Calculated properties

r²SCAN+rVV10 gives the reaction SiHCl(g) → SiHCl* (addition to dangling bonds; the Si atom bridges the two sites) at neighbouring atoms of two dimers in one row (bare Si and bare Si) on clean silicon (001) surface with a 2×1 reconstruction (slab model with a 2.36 nm² lateral cell) (remark: a state with two lone dangling bonds may have a lower, spin-polarized form) a ZPE contribution to the overall reaction energy, from the separated reactants to the product of 0.11 eV.